Hg2SiS4 (I-4), neutral Si vacancy (V(Si)), supercell of 35 atoms by DD-PBE0 → calculated widest DOS gap near the Fermi level EF 1.956 eV, calculated gap between the highest occupied and lowest unoccupied levels 1.956 eV
HfRhPtAl (I-4m2), Hf-site Sc (Sc(Hf)), on 1 of 8 sublattice sites by DFT-PBEsol → density of states within about 0.4 eV of the Fermi energy 0.321 states/eV per atom
(010) TaRh2 surface (Cmmm), 11.9 Å thin film by DFT-PBEsol → vacuum work function 4.8 eV
MgSnIn4Se8 (R3m), neutral Se vacancy (V(Se)) (next to 3 In and 1 Sn), supercell of 28 atoms by optPBE-vdW → density of states within about 0.4 eV of the Fermi energy 0.116 states/eV per atom
Sc4Hf4Co3IrCu4 (P-43m) by DFT-r2SCAN → density of states within about 0.4 eV of the Fermi energy 0.668 states/eV per atom
Ta2Co (I4/mcm), Co-site As (As(Co)), on 1 of 8 sublattice sites by DFT-r2SCAN → unit-cell parameter a 6.114 Å, c-axis lattice parameter 4.977 Å, average nearest-neighbor distance at the 10-coordinate dopant site 2.645 Å, ΔV/V (per-atom volumes) 1.380 %
Ga6AlAs7 (I-4m2) by PBE0 → calculated widest DOS gap near the Fermi level EF 2.050 eV, calculated gap between the highest occupied and lowest unoccupied levels 2.050 eV
ZrS2 (R-3m) by DFT (LDA) → electron band mass 0.42 m_e
Cu2SiS3 (Cmc21), (100) surface, 10.8 Å film by mBEEF → E_vac − E_CBM 3.4 eV
NbPd2Al (P4/mmm), neutral Nb antisite on the Pd site (Nb(Pd)), 32-atom cell, chemical potentials of the pure elements by DFT-PBEsol → formation enthalpy 1.6 eV
Au2Ag5Al (Pbam), neutral Al antisite on the Ag site (Al(Ag)) (site 1 of 3), supercell of 32 atoms by DFT-r2SCAN → mean outward relaxation of the nearest neighbours around the defect -0.028 Å, displacement d_max of the most displaced host atom 0.094 Å
VMo3Ge5Si3 (Pm) by N12 → density of states within about 0.4 eV of the Fermi energy 0.288 states/eV per atom